DFT results

SrAg2Si2 (I4/mmm), r2SCAN structure by HSE06 + Boltzmann transport with a constant mean free path (remark: the same calculation in r2SCAN missed its lab check; a component's sign depends on the scattering that is assumed) → ordinary weak-field Hall coefficient at 295 K (negative if electron-like) (field along a) -0.706 ×10⁻¹⁰ m³/C, ordinary weak-field Hall coefficient at 295 K (negative if electron-like) (field along c) 0.051 ×10⁻¹⁰ m³/C, ordinary weak-field Hall coefficient at 295 K (negative if electron-like) (averaged over directions) -0.454 ×10⁻¹⁰ m³/C
Li9Al4 (C2/m), crystal structure from r²SCAN, cell edges b, c, a in order of increasing length by LAK + Boltzmann transport with a constant relaxation time (remark: the same calculation in r2SCAN missed its lab check on Hall coefficients for a constant mean free path; a component's sign depends on the scattering that is assumed) → ordinary weak-field Hall coefficient at 295 K (negative if electron-like) (averaged over directions) -0.323 ×10⁻¹⁰ m³/C
SrAu2Si2 (I4/mmm), relaxed using the r2SCAN functional by HSE06 + Boltzmann transport with a constant relaxation time (remark: the same calculation in r2SCAN missed its lab check on Hall coefficients for a constant mean free path) → ordinary weak-field Hall coefficient at 295 K (negative if electron-like) (field along a) 0.149 ×10⁻¹⁰ m³/C, ordinary weak-field Hall coefficient at 295 K (negative if electron-like) (field along c) -0.252 ×10⁻¹⁰ m³/C, ordinary weak-field Hall coefficient at 295 K (negative if electron-like) (averaged over directions) 0.015 ×10⁻¹⁰ m³/C
B1 ZrN, relaxed using the r2SCAN functional by PBEsol + Boltzmann transport with a constant relaxation time (remark: the same calculation in r2SCAN missed its lab check on Hall coefficients for a constant mean free path) → ordinary weak-field Hall coefficient at 295 K (negative if electron-like) -1.26 ×10⁻¹⁰ m³/C